{"compound": "α-cristobalite SiO2(101) with 4.9 single silanols per nm²", "system": "Sn atom (bonded to 4 F, and to 2 O of the surface) of intact adsorbed SnF4, coverage 0.61 per nm²", "method": "r²SCAN ΔSCF on r²SCAN+rVV10 geometries", "remark": "not checked against measurements", "XPS chemical shift of Sn 3d5/2 vs. Sn bonded to 4 F in SnF4(g) [eV]": -2.18, "initial-state term of ΔEB(Sn 3d5/2) relative to Sn attached to 4 F in SnF4 gas [eV]": -1.03, "final-state term of ΔBE(Sn 3d5/2) vs. gas-phase SnF4 (reference Sn bonded to 4 F) [eV]": -1.15}
{"compound": "bare r-SnO2(110) (rutile phase)", "system": "surface Sn atom (bonded to 5 O, and to Cl of the adsorbate; 1.5 Å below the adsorbate-free surface's top heavy atom; one of 2 alike) beside the adsorbed product of the step HfCl4 → HfCl3* + Cl*, at a coverage of 0.78/nm²", "method": "r²SCAN ΔSCF on r²SCAN+rVV10 geometries", "remark": "its lab check passed, but had no case like this; the product may have lower forms", "binding energy offset of the tin 3d5/2 photoemission peak from the substrate's own peak [eV]": 0.52, "initial-state contribution to the substrate-referenced tin 3d5/2 binding-energy shift [eV]": 0.49, "final-state (screening) contribution to the Sn 3d5/2 binding energy shift from the substrate line [eV]": 0.03}
{"compound": "bare NiSi(010), in the setting Pnma, whose b is the shortest axis", "system": "Sn atom (in Cl2Sn; bonded to 2 Cl, and to Si of the surface) of reacted SnCl4 (split into Cl2Sn (on Ni and Si) and 2 × Cl (on Si)), coverage 0.89 per nm²", "method": "PBEsol ΔSCF on r²SCAN+rVV10 geometries", "remark": "not checked against measurements; the thin slab distorts; the surface is metastable, as it has a lower form; other products may be lower", "shift in Sn 3d5/2 core ionisation energy (binding energy plus adsorbate-free surface work function) relative to tin attached to 4 Cl in SnCl4 gas [eV]": -4.40}
{"compound": "clean RuAl(110) slab", "system": "Sn atom (bonded to 4 N, and to 2 Al and 2 Ru of the surface) of intact adsorbed Sn(NMe2)4, at a coverage of 1.00/nm²", "method": "RPBE ΔSCF on r²SCAN+rVV10 geometries", "remark": "not checked against measurements; partly dissociated, with a bond stretched by over 18%; at best metastable, as a reacted form is lower", "core-level Sn 3d5/2 binding-energy shift (relative to Sn bonded to 4 N in gaseous Sn(NMe2)4, after adding the adsorbate-free surface's work function) [eV]": -1.20}